Calculated properties

r2SCAN+rVV10 gives CaPd2Al3 in P6/mmm a D<sub>calc</sub> of 5.21 g/cm^3, a decomposition energy ΔE<sub>d</sub> (compound minus competing phases) of 49 meV/atom, an energy of cohesion of 4.47 eV/atom and a total DOS at the Fermi energy of 0.51 per eV per atom.
Boltzmann equation in r2SCAN predicts that LiAlF<sub>4</sub> in C2/c (temperature: 300) has a mean κ<sub>lat</sub> at room temperature obtained by solving the phonon Boltzmann equation with r2SCAN force constants of 6.34 W/(m K).